DFT results

At the SevenNet-0+D3(BJ) (machine-learned potential) level, monoclinic W₂Mo₃S₁₀ (Cm, #8) shows a formation energy from the elements of -1.03 eV atom⁻¹. According to DFT (r2SCAN), MoWS3 (Pm) has a formation energy from the elements of -0.72 eV atom⁻¹. According to DFT-PBEsol, orthorhombic Y₂MnSe₂S₂ (Imma, #74) has a formation energy from the elements of -1.54 eV atom⁻¹. According to TM, angelellite (Fe₄As₂O₁₁) (remark: not the ground state; doubtful: it includes the strain energy of another functional's geometry) has a formation energy from the elements of -1.24 eV atom⁻¹.